Simulation summary

Task: estimate the DFT (PBEsol) result for Pb6SSe3Te2 (#6) (-3% uniaxial strain along [001]).
Answer: V/N 29.3 Å3/atom

Q: What does RPBE+U give for DyPtBi (F-43m)?
A: The electronic DOS in a window of about ±0.2 eV centered on the Fermi energy is 2.581 states/eV per atom, the Fermi velocity averaged over the Fermi surface is 0.479 10⁵ m/s, the spin polarization near E_F is -93.82 % and the largest local magnetic moment (spin contribution) is 4.794 μB.